formula & case & method & ionisation energy [eV] \\
\hline
wurtzite lithium bromide(10-10) surface & 14.3 Å thick film & PBEsol+D3 & 7.00 \\